Sc2ZrO (space group Cmmm) | r2SCAN meta-GGA | absorption cross section per unit volume of a small sphere in water from 400 to 700 nm: 20 μm²/μm³ | absorption cross section per unit volume of a small sphere in water from 700 to 1350 nm: 6.3 μm²/μm³
Sc2NiAl3 (space group P63/mmc) | r2SCAN meta-GGA | absorption cross section per unit volume of a small sphere in water from 400 to 700 nm: 15 μm²/μm³ | absorption cross section per unit volume of a small sphere in water from 700 to 1350 nm: 5.5 μm²/μm³